Within PET-OMat-S (machine-learned potential), GeInSbS4 (space group No. 119) is found to have a formation energy from the elements of -0.2 eV/atom. Within r2SCAN meta-GGA, a sheet of MoSeTe (+1.2% biaxial strain in its plane) (remark: doubtful) is found to have an E_vac − E_VBM of 5.7 eV. Within LAK, Fe2CoCu (space group No. 10) ((001)-plane biaxial strain: +1.2%) is found to have an electronic DOS in a window of about ±0.2 eV centered on the Fermi energy of 0.638 states/eV per atom, an average Fermi velocity of 3.854 10⁵ m/s, a near-EF spin polarization of -63.22 % and a largest atomic spin magnetic moment of 2.981 Bohr magnetons. Hf4NiGa5 (space group No. 83) was studied in DFT (PBE), where its formation energy from the elements equals -0.4 eV/atom.